First-principles data

We ran transition-state theory on ωB97M-V//r2SCAN+rVV10 on the reaction Ru(chd)(CO)2* + H2 → Ru(chd)(CO)(H2)* + CO (with the co-reactant's H-H bond parted) on amorphous SiO2 with 4.1 OH per nm², carrying the product of Ru(chd)(CO)3 → Ru(chd)(CO)2* + CO (10 Pa gas pressure, 1.45 nm² cell) (remark: not checked against measurements; a higher saddle may lie on the way; one patch of a glass that a learned potential made; the precursor's own reaction is doubtful; the slab has a lower form) and found that its log10 of the rate constant of the reaction from the adsorbed state in s⁻¹ (250 °C) is -0.8.